DFT results

crystal; symmetry; case; method; result; experimental value
Ca3Pd2; P4/mbm; neutral Pd vacancy, 30-atom cell, Ca-rich; MACE-MPA-0 (machine-learned potential); defect formation enthalpy ΔHf -0.1 eV; -
(110)-oriented InNiBi surface; #216; thickness t = 4.5 Å; DFT-LDA; electron work function 4.1 eV; -
(110)-oriented MgZr3Ti2 surface; #123; thickness t = 6.4 Å; EAM (force field); surface formation energy 1.4 J m-2; -
Ru2CoNi2Al5; #123; -; DFT (PBEsol); V/N 12 Å³ per atom; -
FePt3; P63/mmc; -; HSE06 hybrid DFT; total magnetic moment per atom 1.3 μB per atom; FePt3 (disordered, Fm-3m): saturation moment per atom = 1 μB (disordered by plastic deformation, 24.9 at.% Fe)
IrCoCuAl; -; (110) slab, approx. thickness 8 Å, Ga instead of the outermost Al; DFT (PBEsol); electron work function 4.9 eV; -
MgCoZn11; #2; v(Zn)× center (next to 2 Co and 8 Zn), supercell of 26 atoms; DFT (PBEsol); DOS near EF (about ±0.4 eV) 0.351 states/eV per atom; -
PdSnSe4; C2/m; -; r2SCAN+D3(BJ); "cell parameter a 11.59 Å; length of lattice vector b 3.781 Å; unit cell dimension c 6.477 Å"; -